First-principles data

r²SCAN predicts that germanium replacing indium in InScYN3 (space group Pmmn) (1 of 8 replaced) has a substitution energy of 1.9 eV. HSE06 gives chromium replacing titanium (12-fold site) in Ti5Te4 (space group I4/m) (1 of 15 replaced) a substitution energy of 1.9 eV. r2SCAN+D3(BJ) gives bismuth replacing platinum in sudovikovite (platinum diselenide) (1 of 9 replaced) a substitution energy of 1.4 eV. BEEF-vdW gives mercury replacing aluminum in AlCuPt2 (space group P4/mmm) (1 of 8 replaced) a substitution energy of 2.8 eV.